First-principles data

Compound & Symmetry & System & Theory & Result \\
\hline
Zr2VC & P63/mmc & - & SevenNet-0 (machine-learned potential) & lowest ω_opt(Γ) (< 0 if imaginary) 31.80 cm⁻¹ \\
rhombohedral Sb & - & -1.5% isotropic strain within the (0001) plane & PET-OMAD-S (machine-learned potential) & lowest ω_opt(Γ) (< 0 if imaginary) 100.1 cm⁻¹ \\
GaSb & - & -2.4% strain along [001], no Poisson relaxation & PET-OMAD-S+D3(BJ) (machine-learned potential) & lowest ω_opt(Γ) (< 0 if imaginary) 230.9 cm⁻¹ \\
InGa3Se3S & P3m1 & - & PBE+D3(BJ) & lowest ω_opt(Γ) (< 0 if imaginary) 19.79 cm⁻¹ \\
In2O & Pn-3m & - & PBEsol & lowest ω_opt(Γ) (< 0 if imaginary) -95.80 cm⁻¹ \\
half-Heusler YPdBi & - & - & PBE & lowest ω_opt(Γ) (< 0 if imaginary) 122.1 cm⁻¹ \\
Na2HgSn & F-43m & - & PET-OMAD-S (machine-learned potential) & lowest ω_opt(Γ) (< 0 if imaginary) 71.54 cm⁻¹ \\
NiAs-type ScTe & P63/mmc & +3% equibiaxial strain in (0001), other strain components zero & PBE & lowest ω_opt(Γ) (< 0 if imaginary) 108.1 cm⁻¹ \\
K2TaAsO6 & Fm-3m & - & PBEsol & lowest ω_opt(Γ) (< 0 if imaginary) 191.0 cm⁻¹; average ε_∞ 4.967; static refractive index n(0) averaged over directions 2.229; signed birefringence (n_ε − n_ω) 0.000 \\
AuAlSe2 & P3m1 & - & MACE-MPA-0 (machine-learned potential) & lowest ω_opt(Γ) (< 0 if imaginary) 21.36 cm⁻¹ \\
AlCu & P-6m2 & +0.8% isotropic strain within the (0001) plane & PBEsol+D3(BJ)-ATM & lowest ω_opt(Γ) (< 0 if imaginary) 187.8 cm⁻¹ \\
ordered Sn0.5Ge0.25Si0.25O2 & P3 & - & SevenNet-l3i5 (machine-learned potential) & lowest ω_opt(Γ) (< 0 if imaginary) -78.88 cm⁻¹ \\